DFT results

Calculations on GaP(001) covered by OsB2 with r2SCAN meta-GGA yield an interfacial energy of 1.77 J/m2. With r2SCAN meta-GGA, we obtain for In2AsP(001) covered by Tm an interfacial energy of -2.81 J/m2. With r2SCAN meta-GGA, we obtain for 6H-SiC(000-1) covered by VCoSi an interfacial energy of 2.64 J/m2. Calculations on BeTe(001) covered by Hf4CuSi4 with r2SCAN meta-GGA yield an interfacial energy of 1.14 J/m2. Calculations on O-terminated diamond(001) covered by MoSi2 with r2SCAN meta-GGA yield an interfacial energy of -1.27 J/m2. With r2SCAN meta-GGA, we obtain for Si(111) covered by Gd5Si3 an interfacial energy of 0.13 J/m2. With r2SCAN meta-GGA, we obtain for InGaP2(001) covered by ErSi an interfacial energy of -1.34 J/m2. Calculations on Ge(111) covered by MgIn with r2SCAN meta-GGA yield an interfacial energy of 0.47 J/m2. With r2SCAN meta-GGA, we obtain for AlP(001) covered by CoGa3 an interfacial energy of 1.10 J/m2. With r2SCAN meta-GGA, we obtain for Ti5Si3 on Si(001), with segregated S an interfacial energy of 0.49 J/m2. Calculations on Ge(110) covered by ScRh with r2SCAN meta-GGA yield an interfacial energy of 0.40 J/m2. Calculations on c-BN(001) covered by TiAl with r2SCAN meta-GGA yield an interfacial energy of 2.06 J/m2. With r2SCAN meta-GGA, we obtain for Mo2C on Ga2AsP(001) an interfacial energy of 1.79 J/m2. Calculations on AlN(0001) covered by MgGa2 with r2SCAN meta-GGA yield an interfacial energy of 1.52 J/m2. With r2SCAN meta-GGA, we obtain for H-terminated diamond(001) covered by AuCu an interfacial energy of 1.01 J/m2. With r2SCAN meta-GGA, we obtain for LaZn5 on Ga2AsP(001) an interfacial energy of 0.16 J/m2.